As measured, LiI (Fm-3m) has a formation enthalpy of -271.26 kJ/mol, or -1.4057 eV/atom (298 K). Within GGA-PBEsol, NaCl-type LiI is found to have a formation energy of -1.22 eV per atom.